r2SCAN-D4//ωB97X-D3(BJ) run on gas-phase reaction RuCp2 + Si(NH2)4 → Ru(NH2)Cp + Si(NH2)3(cyclo[CHCHCHCHCH]), second reactant: a molecular model of an amino group; surface modeled: silicon nitride (remark: not checked against measurements; another of the model's groups binds in the highest saddle, which may lie too low) finished: singlet TS enthalpy at 298 K with respect to the isolated reactants (step 2 of 2) = 266.7 kJ/mol
PBE0-D3(BJ)//ωB97X-D3(BJ) run on exchange reaction NbCl5(g) + AlH(CH3)2(g) → NbHCl4(g) + Al(CH3)2Cl(g) (remark: not checked against measurements) finished: singlet TS enthalpy at 298 K with respect to the isolated reactants (step 2 of 2) = -118.1 kJ/mol
PW6B95-D3(BJ)//ωB97X-D3(BJ) run on the gas-phase ligand exchange Ir(acac)(CO)2 + AlCl3 → IrCl(CO)2 + Al(acac)Cl2, acac: acetylacetonate (remark: not checked against measurements) finished: singlet TS enthalpy at 298 K with respect to the isolated reactants (step 1 of 2) = -84.3 kJ/mol
PBE0-D3(BJ)//ωB97X-D3(BJ) run on exchange reaction NbBr5(g) + AlH3(g) → NbHBr4(g) + AlH2Br(g) (remark: not checked against measurements) finished: singlet TS enthalpy at 298 K with respect to the isolated reactants (step 2 of 2) = -115.1 kJ/mol